Simulation summary

- monoclinic Zn3STe2 (Cm): PBE volume 26.0 Å³/atom
- rhombohedral Bi2SSeTe (R3m): PET-MAD-S 1.6+D3(BJ) (machine-learned potential) volume 29.4 Å³/atom